Computed values

HSE06 ΔSCF on r²SCAN+rVV10 geometries run on α-cristobalite SiO2(101) with 4.9 single silanols per nm², Fe atom (in C8H17FeN2; bonded to 2 N, and to 2 O of the surface) of the adsorbed product of the step O-H* + Fe(iPr-amd)2 → O-Fe(iPr-amd)* + HiPr-amd (iPr-amd = N,N'-diisopropylacetamidinato), coverage 0.61 per nm² (remark: not checked against measurements; the product may have lower forms; less sure, as electrons probably drifted into a level that the hole pulls down; about the mean of a spin-split line; functionals disagree widely; less sure for a transition metal in a compound) finished: core-level Fe 2p3/2 binding-energy shift (relative to Fe bonded to 5 C in gaseous Fe(CO)5) = -1.08 eV